Li2ScBiTe4 (space group P2/m) was studied in rev-vdW-DF2, where its softest optical mode frequency at q = 0 (negative if unstable) equals 31.33 cm-1.